DFT results

## WVC<sub>2</sub> (Pmm2), +3% biaxial strain in the (001) plane, other dimensions held
optB88-vdW results
average DOS within approximately ±0.2 eV of the Fermi level: 0.804 states/eV per atom
mean magnitude of the group velocity on the Fermi surface: 2.805 10⁵ m/s
E(ε) − E(0): 42.90 meV per atom
avg. in-plane stress (+ = tension): 21.51 GPa

## SrMn<sub>2</sub>SbBi (P3m1)
RPBE results
remark: doubtful
average DOS within approximately ±0.2 eV of the Fermi level: 0.297 states/eV per atom